Calculated properties

freestanding (001)-oriented film of θ-phase Al2O3 (C2/m, 6 cation layers thick), 3 HF adsorbed per side per 34 Å², (2×1) surface unit cell, indices of the 11.8 × 2.9 × 5.6 Å bulk cell by r2SCAN+rVV10 (remark: not checked against measurements; some molecules are loosely bound and turn easily; sensitive to the arrangement of H) => ionization energy shift with respect to the bare film (referenced to the bulk band edge, average of both faces) -1.62 eV